α-cristobalite SiO2(101) with 4.9 single silanols per nm², reaction O-SbCl2* + Sb(SiMe3)3 → O-SbCl(Sb(SiMe3)2)* + SiMe3Cl (ligand swap with a co-reactant; following O-H* + SbCl3 → O-SbCl2* + HCl; the grafted Sb is bonded to one O of the surface), 1.63 nm² cell; HSE06-D3(BJ)//r2SCAN+rVV10 (remark: not checked against measurements); activation barrier (from the adsorbed state): 0.93 eV; transition-state energy (relative to the separated reactants): -0.39 eV; reverse barrier (from the adsorbed products): 1.55 eV; overall barrier (largest rise from any state to a later one, desorption included): 0.93 eV
Ge(100)-(2×1), with one H on each dimer atom, etch step (*Ge)2(*GeH)Ge(OH) + H2O(g) + NH3(g) → (*Ge)2Ge(OH)2 + *GeH2 + NH3(g) (H2O breaking the Ge-Ge dimer bond, with NH3 as the proton's relay), 1.28 nm² cell; HSE06-D3(BJ)//r2SCAN+rVV10 with a ωB97M-V cluster correction (remark: r2SCAN+rVV10 missed its lab check on barriers; a higher saddle may lie on the way; other bonds change too; the saddle covers only part of the step); activation barrier (from the adsorbed state): 1.10 eV; transition-state energy (relative to the separated reactants): 0.19 eV; reverse barrier (from the adsorbed products): 0.92 eV